DFT results

CH2CCHC adsorbed on Ni(111) | rev-vdW-DF2 | nearest surface Ni distance from adsorbate C 1.83 angstrom | longest C-C bond length in the adsorbate 1.44 angstrom | C-H bond length of the adsorbed species 1.10 angstrom